First-principles data

compound & symmetry & case & functional & result \\
\hline
AlAu & #162 & substitutional Cd impurity at the Al site, 1 in 18 & r2SCAN meta-GGA & density of electronic states g(E) within roughly 0.4 eV on either side of the Fermi level 0.212 states/eV per atom \\
Cu2GaMg3Y3 & #157 & neutral Ga-on-Mg antisite, 27-atom cell, from the pure elements & DFT (PBEsol) & E_form -0.8 eV \\
Co5Si3 & #65 & - & DFT (PBEsol) & isotropic shear modulus μ (Hill approximation) 141.6 GPa; Hill Young's modulus EH 358.6 GPa; maximum phonon frequency at Γ (simulation cell) 473.9 cm^-1; polycrystalline Poisson's ratio ν (Hill average) 0.267; longitudinal sound velocity vl (polycrystalline) 7.615 km s⁻¹; vt (polycrystal) 4.295 km s⁻¹ \\
rock-salt plutonium antimonide(110) surface & - & 10.9 Å film & MACE-MPA-0 (machine-learned potential) & γ_surf 1.0 J/m2 \\